First-principles data

Si-I, substitutional Mn, charge -1, spin 2, about Cs symmetry, nucleus: Si with 4 Si at 2.32 to 2.36 Å, 3.92 Å from the atom with the most spin, mean of 2 alike by PBEsol on HSE06 geometries (remark: may be spin-contaminated) -> net unpaired spin inside the atomic Voronoi polyhedron 0.020 electrons
a-Al2O3 with a surface OH coverage of 7.2 per nm², reaction W(CO)6 → W(CO)5* + CO, at a gas pressure of 10 Pa, in a 1.11 nm² simulation cell by transition-state theory on rev-vdW-DF2//r²SCAN+rVV10 (remark: this method missed its lab check on sticking probabilities; one patch of a glass that a learned potential made; other bonds change too; the slab has a lower form) -> log10 kr (reverse reaction, kr in s⁻¹) at 250 °C 6.7, log10 of the reactive sticking probability at 250 °C -12.0
interstitial O in amorphous In-Ga-Zn oxide (In:Ga:Zn = 2:3:1), mean over sites, Fermi level at the conduction band minimum, against ½O2 by r2SCAN (remark: a learned potential made the glass; not checked against measurements, and a related check on crystals missed) -> energy required to form the defect in charge state 0 0.79 eV, energy required to form the defect in charge state -2 -1.09 eV
aqueous-phase [Au(C6H5N3)(OH)(H2O)2]2+, square planar, singlet, ligand bound by 1 ring N, protonated at ring N; ligand, in any protonation state: benzotriazole by B3LYP-D4/C-PCM with no outer waters -> largest harmonic wavenumber 3738 1/cm
low-density a-InGaZnO4 (ρ = 4.75 g/cm³), In atom (with a share of the trapped electrons; neighbours O at 2.14, 2.30 and 2.44 Å; nearest metal Zn at 3.24 Å; 3.88 Å from the defect) at interstitial H (charge -1; as a hydroxyl; nearest metals Ga at 2.3 Å, Zn at 2.5 Å, Ga at 2.7 Å, Ga at 2.8 Å and Zn at 3.0 Å) by HSE06 on r²SCAN geometries (remark: such values missed their lab check, which had only other elements; a learned potential made the glass; it may ionize in a larger cell; metals trap two of the electrons, and in HSE06 such forms are almost never as stable as charge +1; includes a lasting rearrangement of the glass) -> ¹¹⁵In NQCC (C_Q) -303 MHz, quadrupole asymmetry parameter η 0.70
transition state of the gas-phase reaction CoCp2 + Si(OH)4 → Co(OSi(OH)3)Cp + CpH, doublet path; second reactant: a molecular model of a silanol, in a model with no Si-H; surface modeled: silica by ωB97X-D3(BJ) -> abs(ν_imag) 1263 1/cm, total Hirshfeld charge of the reactant 1 fragment 0.14 e, excess of spin-up over spin-down electrons on the first reactant's atoms 0.98
Ca and Ti co-doped wurtzite GaN (16.7% and 16.7% of cation sites, respectively), (0001) film, biaxial strain ε = -2%, one quasi-random cation arrangement in a Ga32Ca8Ti8N48 cell by r²SCAN+rVV10 -> calculated density 5.162 g cm⁻³, effective polar phonon frequency for E ⊥ c 525 1/cm, effective IR-active phonon frequency for E ∥ c 474 1/cm
gaseous BiO⁻, triplet, anion of: bismuth monoxide by PBE0-D3(BJ)//ωB97X-D3(BJ) (remark: the singlet is spin-contaminated, so the true gap is probably about twice this) -> singlet–triplet electronic energy gap (ES − ET) 0.23 eV
clean Si0.5Ge0.5(001)-2×1, band of the Si-Si stretch of SiH3 bonded to Si (mixed with the motion of the slab's own bonds; one mode per cell) at the reacting site after the step SiH4(g) → SiH3* + H* (at the two atoms of one dimer (bare Si and bare Si)), lateral cell size 2.5 nm² by r²SCAN+rVV10 (remark: the product may have lower forms) -> average length of the stretching bonds 2.332 Å, Cartesian interatomic force constant along the bond 9.2 eV/Å², share of the assigned vibration in the band 70 %
an isolated pair of neutral Cl and Cu atoms, lowest electronic state found, the interaction energy over the bare nuclei's repulsion by scalar-relativistic r²SCAN (remark: not checked against measurements) -> φ(r = 0.2 Å) 0.263, φ(r = 0.25 Å) 0.205, φ(r = 0.3 Å) 0.159, φ(r = 0.35 Å) 0.124, φ(r = 0.4 Å) 0.0989, φ(r = 0.45 Å) 0.0806
amorphous In-Ga oxide (In:Ga = 1:5), In atom (bonded to 5 O; 3.99 Å from the defect) at an O vacancy (charge +2; the missing O was bonded to 4 Ga; nearest metals Ga at 2.2 Å, Ga at 2.2 Å, Ga at 2.5 Å, Ga at 2.7 Å and Ga at 3.5 Å) by LAK on r²SCAN geometries (remark: such values missed their lab check, which had only other elements; a learned potential made the glass) -> ¹¹⁵In NQCC (C_Q) 389 MHz
monoclinic HfO2 in P21/c, interstitial O, charge -1, spin 1/2, about C1 symmetry, nucleus: Hf with 8 O at 2.05 to 2.32 Å, 2.18 Å from the atom with the most spin by PBEsol on HSE06 geometries (remark: this charge is never the stable one; the isotropic part lacks core polarization) -> isotropic hyperfine coupling constant of ¹⁷⁷Hf -16.3 MHz, b(¹⁷⁷Hf) in A∥ = a + 2b -0.49 MHz